Formula & Space group & Theory & Result \\
\hline
Ba3TeO4Cl2 & Amm2 & HSE & theoretical smallest direct gap 5.00 eV; bandgap calculated with spin–orbit coupling (SOC) 4.67 eV; theoretical lowest direct bandgap including spin-orbit interaction 4.94 eV \\
Mo2FeGaN & P4/mmm & r²SCAN & perceptual lightness L* 81; a* value -2; b* value 6; metric chroma C*ab 6 \\
Sc5Ni4Ge6 & Immm & r²SCAN & abs. cross section per particle volume (small sphere in water, 400–700 nm) 13 μm²/μm³; abs. cross section per particle volume (small sphere in water, 700–1350 nm) 4.6 μm²/μm³ \\
Mg7Zn5 & C2/m & r²SCAN & plasma energy 6.22 eV; rms Fermi velocity ⟨v_F²⟩^(1/2) 9.74 ×10⁵ m/s; interconnect figure of merit ρλ 13.1 ×10⁻¹⁶ Ω m²; ωp,min 5.55 eV; ħω_p (max) 6.62 eV; resistivity–mean free path product along the best axis 11.9 ×10⁻¹⁶ Ω m² \\